Calculated properties

At the HLE17 level, chalcopyrite AgInSe2 (I-42d) (on the r2SCAN+rVV10 structure) shows a calculated direct band gap of 0.76 eV. In experiments on AgInSe2 (I-42d), the band gap is 1.24 eV (chalcopyrite, 300 K).
According to CAM-B3LYP, cadmium silicon phosphide (#122) (using the r²SCAN-relaxed structure) has a calculated direct band gap of 4.67 eV. Experimentally, it has a smallest direct gap of 2.71 eV (300 K, reflectance spectra).